Computed values

When the band of the antisymmetric deformation of CH3 bonded to N (12 modes per cell) at the reacting site after the step Zn-O-H* + Hf(NMe2)4 → Zn-O-Hf(NMe2)3* + HNMe2 (earlier: ZnMe2 binds at O-H and loses Me as CH4, then H2O replaces the grafted group's Me with OH, releasing CH4) on α-cristobalite SiO2(101) with 4.9 single silanols per nm² (1.6 nm² cell) is calculated with rev-vdW-DF2 (remark: such values missed their lab check in r2SCAN+rVV10; the product may have lower forms), the ω_harm (intensity-weighted mean) is 1437 cm-1.